crystal	case	functional	remark	27Al isotropic hyperfine interaction at the main spin-bearing atom, charge state +1 [MHz]
an O vacancy near the interface of amorphous Al2O3 on amorphous SiO2	0.5 Å into the amorphous Al2O3 from interface 2, at a site bonded to 3 Al	HSE	one site in one model; this method missed its lab check	952.0
an O vacancy near the interface of amorphous Al2O3 on amorphous In3GaZn2O8	0.4 Å into the amorphous Al2O3 from interface 2, at a site bonded to 2 Al + 2 Zn	HSE	one site in one model; this method missed its lab check	608.9